DFT results

Q: What does r2SCAN+SOC give for Zr substituting for Ca in CaRh2Ge2 [I4/mmm] (1 in 5)?
A: The N(E) within ~0.4 eV of EF is 0.398 states/eV per atom.

Task: estimate the LDA result for a neutral vacancy on the cadmium sublattice (VCd) in ZrCd₃ [Pm-3m] (32-atom simulation cell).
Answer: N(E) within ~0.4 eV of EF 0.817 states/eV per atom

Task: estimate the PBEsol result for Rh₂PdZn₃ [P4/mmm].
Answer: N(E) within ~0.4 eV of EF 0.539 states/eV per atom

Q: What does PBEsol give for a neutral Mg-on-Pd antisite in Mg3Pd2AuGa3 [P-62m] (27-atom cell) (remark: doubtful)?
A: The N(E) within ~0.4 eV of EF is 0.293 states/eV per atom.

Task: estimate the PBEsol result for La4PtPd3 [Pmm2].
Answer: N(E) within ~0.4 eV of EF 0.750 states/eV per atom, Hill-averaged shear modulus GH 21.18 GPa, Young's modulus E in the Hill approximation 58.36 GPa, Voigt-Reuss-Hill Poisson ratio ν_VRH 0.377, speed of sound (longitudinal, polycrystalline) 3.443 km s⁻¹ and speed of sound (shear waves, polycrystal) 1.528 km s⁻¹

Task: estimate the r2SCAN result for a copper atom occupying an indium lattice site (CuIn) (11-fold site) in Pd₂In₃ [P-3m1] (1 out of 18).
Answer: N(E) within ~0.4 eV of EF 0.308 states/eV per atom

Q: What does HSE06+D3(BJ) give for a silicon atom occupying a selenium lattice site (SiSe) in 1T-PtSe₂ [P-3m1] (1 out of 18)?
A: The N(E) within ~0.4 eV of EF is 0.082 states/eV per atom.

Q: What does PBEsol give for neutral antisite aluminum on the hafnium sublattice (AlHf) in Hf₂PdNi₃Al₂ [P-4m2] (32-atom simulation cell)?
A: The N(E) within ~0.4 eV of EF is 0.595 states/eV per atom.

Task: estimate the HSE06+D3(BJ) result for a neutral vacancy on the tungsten sublattice (VW) in ZrW₂MoS₈ [Cm] (24-atom simulation cell) (remark: doubtful: the average over energy may be far from the value at the Fermi level itself, and can even change the other way).
Answer: N(E) within ~0.4 eV of EF 0.235 states/eV per atom

Task: estimate the HSEsol result for an antimony atom occupying a chromium lattice site (SbCr) in Cr₂Ir [Fd-3m] (1 out of 16).
Answer: N(E) within ~0.4 eV of EF 0.529 states/eV per atom

Task: estimate the HSE06 result for neutral antisite zinc on the platinum sublattice (ZnPt) in PtZn₇ [Fm-3m] (32-atom simulation cell).
Answer: N(E) within ~0.4 eV of EF 0.258 states/eV per atom

Task: estimate the LDA result for a neutral phosphorus interstitial (Pᵢ) in Y₈Ge₃PS₄ [R-3m] (32-atom simulation cell).
Answer: N(E) within ~0.4 eV of EF 0.259 states/eV per atom